CoNbF6 (P-1); r2SCAN+U; formation enthalpy -2.92 eV/atom
trigonal VCr<sub>3</sub>Al<sub>2</sub> (P-3m1, trigonal); r²SCAN; formation enthalpy -0.18 eV/atom
orthorhombic CrGe<sub>4</sub> (Cmmm, orthorhombic); r²SCAN; formation enthalpy 0.07 eV/atom
Nb4Ge3 (Pnma); r²SCAN; formation enthalpy -0.46 eV/atom
monoclinic CuPd<sub>2</sub>F<sub>6</sub> (P2<sub>1</sub>/c, monoclinic); r²SCAN; formation enthalpy -1.53 eV/atom
rhombohedral GaNbMoO<sub>7</sub> (R3, rhombohedral); r2SCAN+rVV10; formation enthalpy -2.33 eV/atom
orthorhombic CoZn<sub>2</sub>In (Pmmn, orthorhombic); r2SCAN+rVV10; formation enthalpy 0.08 eV/atom
MgScSbO5 (Cmc21); r2SCAN+rVV10; formation enthalpy -2.69 eV/atom